With PBEsol on rescaled r2SCAN geometries, we obtain for one C atom captured by the N monovacancy in ZrN (Fm-3m, #225) (C with 6 Zr neighbors, incl. vacancy formation, μ_C from diamond, μ_N from pure N) (remark: not checked against measurements) an E_sol (no ZPE) of 1.74 eV.
With optB88-vdW//rev-vdW-DF2, we obtain for SiF on the Si-terminated (021) facet of TiSi2 in the C49 structure (axis convention a < c < b) (remark: the same calculation in rev-vdW-DF2 missed its lab check) a formation energy referenced to gas-phase HF, SiH4 and H2 of -1.68 eV.
Calculations on adsorbed HBr on rutile TiO2(110) after fluorination to 5.2 terminal plus 5.2 bridging F per nm² (intact molecule, surface coverage 0.87 nm^-2) with HSE06-D3//r2SCAN+rVV10 (remark: not checked against measurements; depends on the slab's thickness; the surface is metastable, as it has a lower form) yield an adsorption energy, defined as E(adsorbate/surface) − E(surface) − E(free adsorbate) of -0.28 eV.
With r2SCAN + SOC + a Boltzmann size-effect model, we obtain for B1 TaC (single-crystalline, specularity parameter p = 0, average over crystal orientations) (remark: not checked against measurements; its bulk resistivity comes from a calculation that missed its lab check; the phonons aren't converged) a resistivity at 295 K for a film thickness of 5 nm of 29.0 uOhm cm, a resistivity at 295 K for a film thickness of 10 nm of 25.4 uOhm cm, a resistivity at 295 K for a film thickness of 20 nm of 23.7 uOhm cm and a resistivity at 295 K for a film thickness of 50 nm of 22.7 uOhm cm.
Calculations on the gas-phase protolysis TiI4 + (CH3)3CNH2 → Ti((CH3)3CNH)I3 + HI with transition-state theory with Eckart tunneling on ωB97M-V//ωB97X-D3(BJ) (remark: this method missed its lab check on rates) yield a log10 of the per-collision reaction probability at 100 °C in the high-pressure limit of -11.6, a log10 of the per-collision reaction probability at 200 °C in the high-pressure limit of -10.3, a log10 of the per-collision reaction probability at 300 °C in the high-pressure limit of -9.5 and a log10 of the per-collision reaction probability at 400 °C in the high-pressure limit of -8.9.
Calculations on aniline adsorbed on amorphous SiO2 with 4.1 F per nm² (intact molecule, surface coverage 0.69 nm^-2) with ωB97M-V//r2SCAN+rVV10 (remark: not checked against measurements; one small patch, and a learned potential made the glass; the surface is metastable, as it has a lower form) yield an adsorption energy, defined as E(adsorbate/surface) − E(surface) − E(free adsorbate) of -0.77 eV.
With PBEsol, we obtain for the band of the O-H stretch of hydrogen-bonded OH bonded to two Hf (one mode per cell) at the reacting site after the step O-H* + HfBr4 → O-HfBr3* + HBr on hydroxylated monoclinic HfO2(-111), with 2.3 terminal OH and 2.3 bridging OH per nm² (1.3 nm² cell) (remark: the product may have lower forms) a mean bond length ⟨r⟩ of the stretching bonds of 1.039 Å.
Calculations on a C atom (in C9H24HfN3; bonded to 2 H, N and C; one of 3 alike) of the adsorbed product of the step Si-H* + Hf(NEtMe)4 → Si-Hf(NEtMe)3* + HNEtMe on Si0.5Ge0.5(100)-(2×1), with one H on each dimer atom (coverage 0.82 per nm²) with r2SCAN ΔSCF on r2SCAN+rVV10 geometries (remark: its lab check passed, but had no case like this; one random arrangement of the alloy; the product may have lower forms) yield a C 1s binding energy (referenced to the vacuum level of the adsorbate-free surface, calibrated to one measured line) of 290.84 eV.
With r2SCAN+rVV10 on rescaled rev-vdW-DF2 geometries, we obtain for F in place of one Ni atom in the top plane of the ferromagnetic Ni(111) surface (off-site relaxation of F) (remark: the same calculation in rev-vdW-DF2 missed its lab check on pure metals) an E_sub (F from HF(g) − ½ H2(g), Ni to FM bulk Ni) of 0.36 eV and a ΔE_seg (this site minus the equivalent site at 4.0 Å depth) of -2.69 eV.
Calculations on the etch step (*C)3SiH + CF3(g) → (*C)3Si• + CHF3(g) (CF3• taking H) on SiC (4H polytype, (0001) surface, each top Si singly H-terminated) (computational cell spanning 0.98 nm² in the surface plane) with transition-state theory on RPBE//r2SCAN+rVV10 (remark: r2SCAN+rVV10 missed its lab check on barriers; on the hexagonally stacked one of this polytype's two terraces; semilocal DFT tends to lower or remove radicals' barriers) yield a log10 of the elementary-step rate per free surface site in s⁻¹ from the gas at p = 1 Torr and T = 25 °C of -0.8, a log10 of the elementary-step rate per free surface site in s⁻¹ from the gas at p = 1 Torr and T = 250 °C of 0.7 and a log10 of the elementary-step rate per free surface site in s⁻¹ from the gas at p = 1 Torr and T = 600 °C of 1.7.
Calculations on antipolar orthorhombic (Pbca) ZrO2 with Si on 3.12% of the cation sites and uncompensated vacancies on 3.12% of the O sites (stress-free, one quasi-random Zr31SiO62 cell) with LDA (remark: not checked against measurements) yield an energy referenced to the polar Pca21 structure of -12.4 meV per formula unit.
Calculations on CH3C(CH)(CH3)NH2* dissociation to CH3C(C)(CH3)NH2* + H* at the (111) surface of rhodium with optB88-vdW//rev-vdW-DF2 (remark: the same calculation in rev-vdW-DF2 missed its lab check) yield an energy barrier for the surface reaction from the adsorbed initial state of 0.39 eV.
Calculations on a phosphorus interstitial defect (P_i) in ZnO (Δμ_i = 0 for all elements, relative to the elemental phases) with HSE06 (remark: a lower state may be missing; the guest may have taken a host atom's site; not checked against measurements) yield a ΔE_f(q = +4) with the Fermi energy at the VBM of -5.10 eV.
Calculations on the aqueous cleavage of the Sn-O bond of Sn(OH)3-OZn(OH)(H2O)2 (a cluster model of an oxide of In, Ga, Zn or Sn, such as IGZO or ITO) by HF (pathway with the entering group first bound to the metal, at 1 M etchant with 3 more explicit waters) with ωB97M-V/SMD//B3LYP-D4 (remark: this method missed its lab check; the change with temperature is unreliable; the metal has fewer neighbors than in many solids, so may react far more easily than its film; the metal may hold too few waters; ωB97M-V's barriers on metals are below measured ones; forms with a further bridge, which can be much lower, were left out) yield an overall free-energy barrier ΔG‡ (80 °C, largest climb from the reactants or any earlier minimum) of 63.0 kJ/mol and a log₁₀(k_TST/s⁻¹) per bond (80 °C, [etchant] = 1 M) of 3.6.
Calculations on gaseous TaCl4(AsH3) (name: (arsine)tetrachlorotantalum) with ωB97M-V//ωB97X-D3(BJ) (remark: not checked against measurements) yield an electron affinity (adiabatic) of 2.00 eV.
Calculations on Zr-O bond breaking by OH⁻(aq) in ZrO2 modeled as a Zr(OH)2F-OZr(OH)3 cluster (hydrolytic pathway, 1 M etchant, 3 added explicit waters) with ωB97M-V/SMD//B3LYP-D4 (remark: this method missed its lab check; the metal has fewer neighbors than in many solids, so may react far more easily than its film; the metal may hold too few waters; ωB97M-V's barriers on metals are below measured ones; forms with a further bridge, which can be much lower, were left out) yield a gas-phase electronic contribution to the activation free energy at 25 °C of 42.4 kJ/mol, a ΔΔG‡_solv (continuum model, 25 °C) of 4.8 kJ/mol, a zero-point energy contribution to the Gibbs free energy of activation at 25 °C of 2.9 kJ/mol, a thermal enthalpy part of the Gibbs energy barrier at 25 °C of -5.8 kJ/mol and an entropic contribution (−TΔS‡) to the Gibbs free energy of activation at 25 °C of 11.3 kJ/mol.
Calculations on the aqueous-phase reaction SiH2(OH)-Si(GeH3)3 + H2O (Si–Si cleavage, SiGe cluster model) (neat H₂O, direct path not via an adduct, 3 added explicit H₂O) with ωB97M-V/SMD//B3LYP-D4 (remark: this method missed its lab check; the change with temperature is unreliable) yield an overall free-energy barrier ΔG‡ (80 °C, largest climb from the reactants or any earlier minimum) of 99.9 kJ/mol, a log₁₀(k_TST/s⁻¹) per bond (pure H₂O, 80 °C) of -1.9, an overall free-energy barrier ΔG‡ (160 °C, largest climb from the reactants or any earlier minimum) of 115.5 kJ/mol and a log₁₀(k_TST/s⁻¹) per bond (pure H₂O, 160 °C) of -1.0.
Calculations on substitutional Cu at the Nb site 0.7 Å below the Si-terminated NbSi2(10-12) surface with r2SCAN+rVV10 on rescaled rev-vdW-DF2 geometries (remark: the same calculation in rev-vdW-DF2 missed its lab check on pure metals) yield an E_sub (Cu replacing Nb, solid Cu and Nb as references) of 1.72 eV and a ΔE_seg (this site minus the equivalent site at 4.1 Å depth) of -1.91 eV.
Calculations on one Hf atom on free-standing monolayer 1T-PtS2 with one S vacancy in the upper face with r2SCAN+rVV10 (remark: not checked against measurements; a trap on the path costs more to leave; from below, a trap on the path costs more to leave; assumes that the spin changes freely) yield an E_b(top→bottom) through the sheet, referenced to the landing site of 2.88 eV and an E_a for penetration of the sheet from below, from the landing site of 0.21 eV.
With HSE06 on r2SCAN+rVV10 geometries, we obtain for a freestanding (001)-oriented tetragonal Hf0.5Zr0.5O2 (P42/nmc) thin film with a thickness of 6 cation layers (hkl for a 3.6 × 3.6 × 5.2 Å cell, Hf/Zr planes alternating, +1 O (peroxide) per face per 26 Å²) (remark: this method missed its lab check; the k-mesh can miss a band edge) a bulk-referenced ionization potential (average of the two surfaces) of 8.95 eV.
Calculations on interstitially incorporated Cu in amorphous In2O3 (charge state q = +2, arithmetic mean over cells) with HSE06 on r2SCAN geometries (remark: not checked against measurements; a learned potential made the glass) yield a barrier to diffuse 10 Å from its lowest-energy site of 2.04 eV.
Calculations on the gas-phase ion-pair formation e⁻ + AlCl3(NHMe2) → AlCl3⁻ + HNMe2⁺ + e⁻ with r2SCAN-D4//ωB97X-D3(BJ) (remark: not checked against measurements) yield a thermochemical threshold E_th(0 K) of 8.32 eV.
With r2SCAN+rVV10, we obtain for a single Ni adatom on θ-TaN(0001), with a full layer of NH in the places of the next N (remark: this method missed its lab check on metal adatoms; the program warned about an electronic state; the slab's magnetism may be an artefact; an idealized termination) an adatom binding energy relative to the free atom (negative = bound) of -2.650 eV.
Calculations on La3Ni4Si4 (Immm) (r2SCAN structure, axes a < b < c) with r²SCAN yield an areal ballistic conductance for transport normal to the (111) plane of 0.511 ×10¹⁵ S/m².